The (100) surface of HfCoSi (space group P4/nmm) (9.2 Å film) was studied in HSE06 hybrid DFT, where its D(E) averaged from about 0.2 eV below to about 0.2 eV above E_F equals 0.329 states/eV per atom.

Within r2SCAN meta-GGA, the (100) surface of BaMg2AgSi (space group I4mm) (4.5 Å film) is found to have a D(E) averaged from about 0.2 eV below to about 0.2 eV above E_F of 0.473 states/eV per atom.

Within r2SCAN+SOC, the (1 0 0) surface plane of PtRh₂Ru (space group I4/mmm) (7.6 Å thick film) is found to have a D(E) averaged from about 0.2 eV below to about 0.2 eV above E_F of 1.604 states/eV per atom.

The (1 1 0) surface plane of Ni₃Fe₂Mn₅ (space group P4/mmm) (6.0 Å thick film) was studied in DFT (PBEsol) (remark: doubtful), where its D(E) averaged from about 0.2 eV below to about 0.2 eV above E_F equals 0.909 states/eV per atom, its spin polarization near E_F equals 19.34 % and its maximum site-projected spin moment equals 3.615 Bohr magnetons.

Within r2SCAN meta-GGA, the (0 1 0) surface plane of La₂C₂O (space group C2/c) (6.4 Å thick film) is found to have a D(E) averaged from about 0.2 eV below to about 0.2 eV above E_F of 0.489 states/eV per atom.

Within HSE06 hybrid DFT, the (1 0 0) surface plane of PdRhFe (space group P4/nmm) (5.4 Å thick film) is found to have a D(E) averaged from about 0.2 eV below to about 0.2 eV above E_F of 0.265 states/eV per atom, a spin polarization near E_F of -23.45 % and a maximum site-projected spin moment of 3.581 Bohr magnetons.

Within DFT-LDA, the (1 0 0) surface plane of MoV₈ (space group I4/mmm) (8.9 Å thick film) is found to have a D(E) averaged from about 0.2 eV below to about 0.2 eV above E_F of 1.258 states/eV per atom.

Cu8P (space group I4/mmm) was studied in HISS, where its D(E) averaged from about 0.2 eV below to about 0.2 eV above E_F equals 0.207 states/eV per atom.

Within HSE06 hybrid DFT, the (010) surface of BaPtAuBiSb (space group P21/m) (9.6 Å film) is found to have a D(E) averaged from about 0.2 eV below to about 0.2 eV above E_F of 0.319 states/eV per atom.

The (0 1 0) surface plane of Bi₂Rh (space group P2₁/c) (3.4 Å thick film) was studied in HSE06 hybrid DFT, where its D(E) averaged from about 0.2 eV below to about 0.2 eV above E_F equals 0.631 states/eV per atom.

The (1 1 0) surface plane of WTiN (space group I4₁md) (6.0 Å thick film) was studied in HSE06 hybrid DFT, where its D(E) averaged from about 0.2 eV below to about 0.2 eV above E_F equals 0.531 states/eV per atom.

Within DFT (PBEsol), the (0 0 1) surface plane of In₂NiDy (space group Cmcm) (3.7 Å thick film) is found to have a D(E) averaged from about 0.2 eV below to about 0.2 eV above E_F of 2.510 states/eV per atom, a spin polarization near E_F of -53.26 % and a maximum site-projected spin moment of 4.532 Bohr magnetons.

The (1 0 0) surface plane of Au₂Pd₅Te (space group I4/mmm) (4.1 Å thick film) was studied in r2SCAN meta-GGA, where its D(E) averaged from about 0.2 eV below to about 0.2 eV above E_F equals 0.728 states/eV per atom.

The (10-10) surface plane of Ag₅Pt (space group P-62m) (12.8 Å thick film) was studied in BEEF-vdW, where its D(E) averaged from about 0.2 eV below to about 0.2 eV above E_F equals 0.290 states/eV per atom.

The (1 1 0) surface plane of SnNiSb (space group Pmn2₁) (8.7 Å thick film) was studied in DFT (PBEsol), where its D(E) averaged from about 0.2 eV below to about 0.2 eV above E_F equals 0.460 states/eV per atom.

Within r2SCAN+SOC, the (100) surface of YScCu (space group P4/nmm) (11.1 Å film) is found to have a D(E) averaged from about 0.2 eV below to about 0.2 eV above E_F of 1.069 states/eV per atom.

A slab model of the (100) surface of AuNiPdTi (~8 Å thick, outermost Au replaced by Cd) was studied in HSE06 hybrid DFT, where its D(E) averaged from about 0.2 eV below to about 0.2 eV above E_F equals 0.410 states/eV per atom.

Within HSE12s, the (110) surface of V2AuS4 (space group Imm2) (15.3 Å film) is found to have a D(E) averaged from about 0.2 eV below to about 0.2 eV above E_F of 0.202 states/eV per atom.

Zn₂PdLaSi (space group Imm2) was studied in rev-vdW-DF2, where its D(E) averaged from about 0.2 eV below to about 0.2 eV above E_F equals 0.528 states/eV per atom.

Within r2SCAN meta-GGA, the (1 1 0) surface plane of AlPtY₂ (space group P4/mmm) (10.0 Å thick film) is found to have a D(E) averaged from about 0.2 eV below to about 0.2 eV above E_F of 0.582 states/eV per atom.

Within r2SCAN+D3(BJ)-ATM, the (0 0 1) surface plane of CuAu (space group I4₁/amd) (12.0 Å thick film) (remark: doubtful) is found to have a D(E) averaged from about 0.2 eV below to about 0.2 eV above E_F of 0.338 states/eV per atom.

Within DFT (PBEsol), the (001) surface of PuSb (space group Fm-3m) (12.3 Å film) is found to have a D(E) averaged from about 0.2 eV below to about 0.2 eV above E_F of 4.898 states/eV per atom, a spin polarization near E_F of 97.08 % and a maximum site-projected spin moment of 4.915 Bohr magnetons.

Within r2SCAN meta-GGA, ordered LaGa₀.₅Al₂.₅ (space group Amm2) (remark: doubtful) is found to have a D(E) averaged from about 0.2 eV below to about 0.2 eV above E_F of 0.278 states/eV per atom.

The (1 1 0) surface plane of AlMn₂Mo (space group P4/mmm) (6.2 Å thick film) was studied in vdW-DF-C09 (remark: doubtful), where its D(E) averaged from about 0.2 eV below to about 0.2 eV above E_F equals 0.875 states/eV per atom, its spin polarization near E_F equals -50.60 % and its maximum site-projected spin moment equals 1.949 Bohr magnetons.